LAK on r²SCAN geometries run on amorphous InGaZnO4 with a low mass density of 5.24 g cm⁻³, In atom (bonded to 6 O; 3.95 Å from the defect) at interstitial H (charge -1; as H on metal; nearest metals Ga at 1.6 Å, Zn at 1.7 Å, In at 3.3 Å, Ga at 3.4 Å and In at 3.4 Å) (remark: such values missed their lab check, which had only other elements; a learned potential made the glass; usually not the lowest form at this charge) finished: ¹¹⁵In NQCC (C_Q) = -323 MHz
GGA-PBEsol run on polar orthorhombic (Pca21) HfO2 with Sc on 9.38% of the cation sites and P on 9.38% of the cation sites, stress-free, one quasi-random Hf26Sc3P3O64 cell, single domain, axis 1 the long one and 3 along the polarization as counted from fluorite (remark: not checked against measurements; functionals disagree widely) finished: piezoelectric strain coefficient d33 = 1.7 pm/V, effective piezoelectric coefficient d33,f of a clamped film along c = -1.28 pm/V
rev-vdW-DF2 run on the reaction Cu(acac)2* → Cu(acac)* + acac* on Al-terminated θ-CuAl2(001) precovered with 2.7 CH3CH(CH2)CH3 per nm², 1.83 nm² cell, acac: acetylacetonate (remark: this method missed its lab check on clean surfaces' barriers; the surface itself rearranges; the layer rearranges into a higher form than its reference, and a lower one may exist; the search may have missed a lower arrangement of the layer) finished: TS energy vs. gas-phase reactant = -4.03 eV
r²SCAN+rVV10 run on zincblende Ga0.75Sc0.25N with 12.5% Lu cation substitution, stress-free, one quasi-random Ga30Sc12Lu6N48 cell finished: effective number of nearest neighbors of N = 3.9, average bond distance of N to its bonded neighbors = 2.008 Å
r²SCAN-D4//ωB97X-D3(BJ) run on gaseous Mo(NtBu)H, name: (tert-butylimido)hydridomolybdenum (remark: not checked against measurements; a ground state's spin is unsure) finished: EA_ad = 0.60 eV, vertical electron detachment energy of the anion = 0.62 eV
r²SCAN run on amorphous phase of In-Ga-Zn-O with 4:1:1 cation stoichiometry, In atom (bonded to 6 O; 3.75 Å from the defect) at an O vacancy holding one H (charge -1; as H on metal; the missing O was bonded to 3 In and 1 Zn; nearest metals Zn at 1.6 Å, In at 2.1 Å, In at 2.2 Å, In at 3.6 Å and In at 3.7 Å) (remark: such values missed their lab check, which had only other elements; a learned potential made the glass; it may ionize in a larger cell; metals trap two of the electrons, and in HSE06 such forms are almost never as stable as charge +1; includes a lasting rearrangement of the glass) finished: ¹¹⁵In NQCC (C_Q) = 180 MHz, electric field gradient asymmetry parameter = 0.64
r²SCAN ΔSCF run on amorphous indium-zinc oxide (1:1 In:Zn), O atom (neighbours Zn at 2.00 Å (which has 4 O), Zn at 2.04 Å (4 O), In at 2.11 Å (5 O), In at 2.29 Å (5 O)), defect-free, quenched sample 4 (remark: not checked against measurements; a learned potential made the glass) finished: O 1s XPS binding energy shift vs. the mean over O atoms in the defect-free film = 0.40 eV
RPBE-D3//r²SCAN+rVV10 run on SiH2I2 adsorbate on a bare β-Ga2O3(010) slab, coverage 0.73 per nm², reacted: split into SiH2 (on O) and 2 × I (on Ga), 2 I-Si bonds opened (remark: not checked against measurements; the surface is metastable, as it has a lower form; other products may be lower) finished: ΔE_ads, reactive, from the gas phase (exothermic < 0) = -4.32 eV
ωB97X-D3(BJ) run on gaseous OsBr4, name: osmium tetrabromide (remark: a ground state's spin is unsure) finished: Os–Br distance (center to ligand) = 2.325 Å, minimum Br-Os-Br angle = 109 deg, maximum Br–Os–Br valence angle = 110 deg
ωB97M-V//r²SCAN+rVV10 run on dried amorphous SiO2 surface exposing strained Si sites (free OH density 1.4 nm⁻²), reaction MoO2Cl2 → MoO2Cl2* (in which the surface's O-Si bond parts) at a full inhibitor layer of butanethiol (bound by BuSH → C4H9S* + H*; 0.7 per nm²), 1.45 nm² cell (remark: not checked against measurements; an unconfirmed saddle; one patch of a glass that a learned potential made; the slab has a lower form) finished: apparent activation energy relative to the separated reactants = -0.49 eV, E_a from the adsorbed state = 0.24 eV
ωB97M-V/SMD//B3LYP-D4 run on intermediate minimum on the reaction profile for Ga–O scission by the Cl⁻ anion in the water-solvated Ga2O3 model cluster Ga(OH)2(H2O)-OGa(OH)2(H2O), 3 further explicit waters, etchant at 1 mol/L, a path on which the metal first binds the new group; at this point: with the bond whole and a new group other than water on the metal finished: Wiberg index of the scissile Ga–O bond to the leaving group = 0.51, IAO charge on the central Ga atom = 1.21 e, IAO charge q(O) of the leaving atom = -0.84 e, WBI of the newly formed Ga–Cl bond = 0.83
r²SCAN run on a-Al2O3 between two TiN(001) contacts (5.2 extra O/nm²), added Al atom (bonded to 5 O at 1.84 to 2.02 Å and 1 N at 2.04 Å; 2.0 Å into the amorphous Al2O3 from the electrode's outer plane) at Al on Ti's site (2.0 Å into the amorphous Al2O3 from the electrode's outer plane) in a stack (remark: one small model of the interface; the stack has a lower, rebuilt form; includes a wider rearrangement of the stack; atoms move off their sites) finished: Al Bader charge (ground state) = 2.59 e, electron accumulation on the atom upon its core ionization, counted over bands within approx. 1 eV of the Fermi level = 0.00
ωB97M(2)//PBE0-D3(BJ) run on gas-phase reaction Ru(C2H5)Cp(CO)2 → Ru(C2H5)(CO)2 + Cp (remark: not checked against measurements; far from the other functionals) finished: ΔH_rxn at 298 K = 415.6 kJ mol⁻¹
GGA-PBEsol run on wurtzite Al0.67Sc0.33N alloyed with Ga at 8.33% of the cation sites, (0001) film at -1% biaxial strain, one quasi-random Al28Sc16Ga4N48 cell, uniform polarization reversal through the layered hexagonal structure (remark: not checked against measurements) finished: ferroelectric switching barrier = 272.9 meV per formula unit, end-point energy difference of the switching path (final minus initial) at fixed dopant arrangement = 1.7 meV per formula unit
rev-vdW-DF2 run on CH2C(C)CH2* dissociation to CH2C(C)CH* + H* at the (0001) surface of ruthenium (remark: not checked against measurements) finished: reaction energy at infinite separation of the adsorbed species = 0.10 eV
harmonic transition-state theory on rev-vdW-DF2 run on W(C2H4)F5* dissociation into WF5* and C2H4* on W(110) (remark: this method missed its lab check on barriers; a bond is so stretched that an adsorbate may be little more than its pieces; the saddle is mainly another motion than the bond's breaking) finished: 200 °C forward rate constant, log10(k/s⁻¹) = 10.8, 300 °C forward rate constant, log10(k/s⁻¹) = 11.1, 400 °C forward rate constant, log10(k/s⁻¹) = 11.4
GGA-PBEsol run on wurtzite ZnO alloyed with Mg at 66.7% of the cation sites, stress-free, one quasi-random Mg32Zn16O48 cell, single domain (remark: the same calculation in r2SCAN+rVV10 missed its lab check) finished: piezoelectric strain coefficient d33 = 21.8 pm/V, piezoelectric strain coefficient d31 = -9.3 pm/V, piezoelectric strain coefficient d15 = -9.1 pm/V, effective piezoelectric coefficient d33,f of a clamped film along c = 10.29 pm/V
PW6B95-D3(BJ)//ωB97X-D3(BJ) run on oxidative addition Ni(PF3)3(g) + H2O(g) → NiH(OH)(PF3)3(g) (remark: the same calculation in ωB97M-V missed its lab check on transition metals' reaction enthalpies; a species has a lower, rearranged form) finished: heat of reaction ΔH at 298 K = 81.0 kJ mol⁻¹
rev-vdW-DF2//r²SCAN+rVV10 run on clean Ge(001)-(2×1) under −3.0% biaxial strain, neutral P atom on Ge's site, 1.20 nm² cell (remark: r2SCAN+rVV10 missed its lab check) finished: segregation energy from the ninth to the sixth atomic layer, negative if favourable = -0.13 eV
r²SCAN with HSE06 band edges run on CN4Si2 in Aea2, No. 41, indium dopant on a silicon site, with the pure elements as reservoirs (remark: not converged with the cell's size; not checked against measurements) finished: formation energy with the Fermi level at midgap = 3.54 eV, favoured charge state with the Fermi energy at the middle of the band gap = -1 e
detailed balance with unit sticking on rev-vdW-DF2 run on MoO2Br2/MoSi2(10-11) (hexagonal phase, Si termination) (remark: this method missed its lab check on binding energies) finished: log10 of the desorption rate constant in s⁻¹ at 200 °C = -17.1, log10 of the desorption rate constant in s⁻¹ at 300 °C = -11.0, log10 of the desorption rate constant in s⁻¹ at 400 °C = -6.7
r²SCAN+rVV10 run on C2H6 on 1 ML H-capped Si(111) (one H atop each top Si), coverage 0.87 per nm², intact (remark: not checked against measurements) finished: adsorption energy (negative if bound) = -0.14 eV
GGA-PBEsol run on tetragonal (P42/nmc) Hf0.5Zr0.5O2 with Gd on 6.25% of the cation sites and compensating vacancies on 1.56% of the O sites, clamped to the polar phase's (001) plane at 0% biaxial strain, in its own lowest orientation, one quasi-random Hf15Zr15Gd2O63 cell (remark: the same calculation in r2SCAN+rVV10 missed its lab check; the tetragonal cell is distorted, and is tetragonal only on average) finished: mean static k value at fixed strain = 35.6, strain-clamped static relative permittivity normal to the film, fourfold axis perpendicular to the film normal = 41.8, smallest principal static relative permittivity, strain-clamped = 21.9, intermediate principal static dielectric constant at constant strain = 41.9, largest principal static dielectric constant at fixed strain = 43.0
ωB97M-V//ωB97X-D3(BJ) run on gaseous Cu(acac)(NH3), name: (acetylacetonato)(ammine)copper finished: E(cation, optimized) − E(cation, neutral geometry) = -0.50 eV
HSE06 ΔSCF on r²SCAN geometries run on 2H-MoS2, nitrogen dopant on a sulfur site paired with a nitrogen dopant on a sulfur site, 2H polytype, at the measured lattice, charge 0, atom: Mo with 2 N at 2.03 Å and 4 S at 2.38 Å, 2.0 Å from the defect (remark: such values missed their lab check, which had only other elements) finished: Mo 3d core-level binding energy shift from the defect-free crystal = 0.16 eV
HSE06 run on wz-GaN:Zn,Zr with 16.7% Zn and 16.7% Zr as percentages of all cation sites, stress-free, one quasi-random Ga32Zn8Zr8N48 cell (remark: not checked against measurements) finished: a lattice parameter = 3.276 Å, c = 5.220 Å
ωB97M-V//PBE0-D3(BJ) run on gas-phase reaction Ti(NEtMe)4 + HF → TiF(NEtMe)3 + HNEtMe (remark: not checked against measurements; the reactants first form a complex; the barrier from the reactants' complex may be much higher) finished: one-step enthalpic barrier at 298 K, measured from the isolated reactants = -39.8 kJ mol⁻¹, ΔG^‡ at 298 K, 1 bar for one step, referenced to isolated reactants = 11 kJ mol⁻¹, ΔG^‡ at 500 K, 1 bar for one step, referenced to isolated reactants = 45 kJ mol⁻¹, ΔG^‡ at 700 K, 1 bar for one step, referenced to isolated reactants = 79 kJ mol⁻¹
HSE06 run on beta-N4Si3, boron dopant on a silicon site paired with a carbon dopant on a nitrogen site, charge +1, spin 1/2, on the N site with 3 Si at a mean 1.73 Å, about C1 symmetry, nucleus: Si with 4 N at 1.71 to 1.91 Å, 2.81 Å from the atom with the most spin finished: Voronoi atomic spin population ρ = 0.021 electrons, net s-electron spin within the atom's projector augmented-wave sphere = 0.006 electrons, p-projected spin magnetization within the atom's PAW sphere = 0.010 electrons, d-orbital spin population in the atom's PAW sphere = 0.001 electrons
PBE0-D3(BJ) run on gas-phase reaction Ru(acnac)3 → Ru(acnac)2 + acnac, acnac: 4-methylamino-3-penten-2-onato finished: interatomic distance from ruthenium to the nitrogen atom of the leaving ligand in the reactant = 2.080 Å, interatomic distance from ruthenium to the oxygen atom of the leaving ligand in the reactant = 2.011 Å, total Wiberg-Mayer bond order to the leaving ligand = 0.88, Q_Bader(L), L = leaving ligand, reactant geometry = -0.54 e, vertical electronic dissociation energy (unrelaxed fragments) = 504 kJ mol⁻¹
harmonic transition-state theory on RPBE//rev-vdW-DF2 run on surface step cyclo[CH(SiCl3)CHCHCHCH]* → (Cp)* + SiCl3* on the Ru/Si-terminated CsCl-type RuSi(110) surface finished: 200 °C forward rate constant, log10(k/s⁻¹) = -10.4, 300 °C forward rate constant, log10(k/s⁻¹) = -6.1, 400 °C forward rate constant, log10(k/s⁻¹) = -3.1, log10 k_b (s⁻¹ per site, unit coverages) at 300 °C = -9.3, log10 of the reaction probability per incident gas molecule at 300 °C = -26.1
r²SCAN+rVV10 run on tetragonal (P42/nmc) ZrO2 with La on 6.25% of the cation sites and compensating vacancies on 1.56% of the O sites, clamped to the polar phase's (111) plane at +2% biaxial strain, in its own lowest orientation, one quasi-random Zr30La2O63 cell (remark: not checked against measurements; the tetragonal cell is distorted, and is tetragonal only on average) finished: ⟨ε_∞⟩ = 5.00
PBEsol + defect scattering theory run on Al3Pd2 in P-3m1, No. 164, aluminum self-interstitial (remark: not checked against measurements) finished: orientationally averaged specific residual resistivity (dilute limit) = 4.58 μΩ cm per at.%